According to DFT-r2SCAN, B4CoFe2Mn [Pm, No. 6] has a maximum local moment m_max of 2.36 μ_B, a μ0M of 0.00 T, a Fermi-level spin polarization magnitude of 0.0 % and a FM stabilisation energy against the most favourable competing order of -31.5 meV per magnetic atom.

According to DFT-r2SCAN, eta-CMn3Mo3 has a maximum local moment m_max of 3.09 μ_B, a μ0M of 0.37 T and a Fermi-level spin polarization magnitude of 14 %.

At the r²SCAN+U level, CrWMo2O6 [R3] shows a maximum local moment m_max of 2.44 μ_B, a μ0M of 0.00 T and a FM stabilisation energy against the most favourable competing order of -217 meV per magnetic atom.

According to DFT-r2SCAN, Al14Co15Ga4Mn4 [R-3m, No. 166] (remark: the magnetic order is undecided) has a maximum local moment m_max of 3.38 μ_B, a μ0M of 0.28 T, a Fermi-level spin polarization magnitude of 0.0 % and a FM stabilisation energy against the most favourable competing order of 2 meV per magnetic atom.

According to r²SCAN+U, Ba3Ni2Tc2O12 [R3m] has a maximum local moment m_max of 1.71 μ_B, a μ0M of 0.00 T and a FM stabilisation energy against the most favourable competing order of -20 meV per magnetic atom.

At the r²SCAN+rVV10 level, Cs5V2Sb2As2 [C2/m] (remark: the magnetic order is undecided) shows a maximum local moment m_max of 1.69 μ_B, a μ0M of 0.09 T and a FM stabilisation energy against the most favourable competing order of 1 meV per magnetic atom.

At the r²SCAN+rVV10 level, Co3Fe2RhSi2 [P-4m2, No. 115] shows a maximum local moment m_max of 3.17 μ_B, a μ0M of 1.49 T, a Fermi-level spin polarization magnitude of 13 % and a FM stabilisation energy against the most favourable competing order of 69 meV per magnetic atom.

At the DFT-r2SCAN level, F6PdSn [I4/m, No. 87] shows a maximum local moment m_max of 1.46 μ_B, a μ0M of 0.00 T and a FM stabilisation energy against the most favourable competing order of -22 meV per magnetic atom.